First-principles data

formula & case & method & remark & log10 of the upper limit to the high-pressure-limit rate constant (s⁻¹) at 200 °C & log10 of the upper limit to the high-pressure-limit rate constant (s⁻¹) at 300 °C & log10 of the upper limit to the high-pressure-limit rate constant (s⁻¹) at 400 °C \\
\hline
gas-phase reaction SiF3(OiPr) → SiF2(OiPr) + F & - & a collision-limit estimate on ωB97M(2)//PBE0-D3(BJ) & not checked against measurements & -57.1 & -44.1 & -34.9 \\
the gas-phase reaction SiF(OH)3 → Si(OH)3 + F & - & a collision-limit estimate on ωB97M(2)//PBE0-D3(BJ) & not checked against measurements & -57.8 & -44.7 & -35.5 \\
gas-phase reaction TaMe4 → TaMe3 + Me & - & a collision-limit estimate on r2SCAN-D4//PBE0-D3(BJ) & not checked against measurements; a ground state's spin is unsure & -13.3 & -7.8 & -4.0 \\
gas-phase reaction TaCl4(NC4H8) → TaCl4 + NC4H8 & NC4H8: pyrrolidino & a collision-limit estimate on r2SCAN-D4//PBE0-D3(BJ) & not checked against measurements & -13.2 & -7.4 & -3.4 \\